DFT results

At the DFT-HSE06 level, O-site N near the a-HfO$_{2}$/a-InGaZn$_{4}$O$_{7}$ interface (0.5 Å into the a-InGaZn$_{4}$O$_{7}$ from interface 1) (remark: one site in one model; a metastable level; the defect moves or rebonds away from this site; this method missed its lab check) shows a (+4/+3) charge transition level above the a-InGaZn$_{4}$O$_{7}$ VBM of 1.25 eV.